Computed values

When C on Si's site with added H near the interface of SiO2 on Si0.75Ge0.25(001) strained to Si (3.5 Å into the Si0.75Ge0.25 from interface 1) is calculated with HSE06 (remark: one site in one model; this method missed its lab check), the Fermi level position above the Si0.75Ge0.25 VBM where the stable charge state changes between 0 and -1 is 0.63 eV.